Ba2SeH2 in P-3m1, #164, (10-11) slab, d_slab = 6.9 Å; LDA (remark: doubtful: it includes the strain energy of another functional's geometry); γ_surf 0.69 J m⁻²
magnesium cadmium sulfide (MgCdS2) in Cm, #8, (010) slab, d_slab = 10.2 Å; LDA (remark: doubtful: it includes the strain energy of another functional's geometry); γ_surf 0.61 J m⁻²
lithium barium thorium sulfide (Li2Ba2ThS5) in C2/m, #12, (010) slab, d_slab = 8.4 Å; PBEsol; γ_surf 0.77 J m⁻²
B5P2AsSb2 in C2, #5, (100) slab, d_slab = 11.5 Å; HSE06 (remark: doubtful: it includes the strain energy of another functional's geometry); γ_surf 1.99 J m⁻²